Calculated properties

With hybrid DFT (HSE06), we obtain for an O vacancy with added H near the interface of amorphous La2O3 on amorphous SiO2 (6.1 Å into the amorphous La2O3 from interface 1) (remark: one site in one model; a nearby site is lower; a lower state of another sort isn't counted; a lower structure may be missing; the passivant doesn't stay bonded at the defect; binding against interstitial H probably comes from the glass's unlike sites, not an attraction; its depth differs with its charge; includes a wider rearrangement of the stack; not checked against measurements) a binding energy (positive if bound) relative to interstitial H 5.5 Å into the amorphous La2O3 (Fermi level at mid-gap of amorphous La2O3) of 0.33 eV.